Computed values

We ran r²SCAN+rVV10 on Rb2Mn2USe6 (C2/m) and found that its volume per atom is 28.9 Å3/atom.

When monoclinic Ac<sub>2</sub>GeF<sub>8</sub> (C2) is calculated with r²SCAN, the m<sub>h</sub>* along b is 1.8 m_e.